Computed values

LDA predicts that In₂S₃ bilayer of the α-In₂Se₃ type, fourfold side down over fourfold side up, going from AcBbA BcCaB to AcBbA CaAbC stacking by sliding (anion sites in capitals, lowest plane first, at a biaxial strain of -2%) (remark: not checked against measurements) has a second-order 2D elastic constant C11 of a single sheet of 92.4 N/m and a second-order 2D elastic constant C12 of a single sheet of 40.2 N/m.